trigonal Ta₇B₂C₆ (101̄3) (P3̄m1, trigonal) | r2SCAN | work function 3.7 eV
tetragonal Sc₂Al₂S₂F₇ (001) (I4/mmm, tetragonal) | r2SCAN | work function 2.6 eV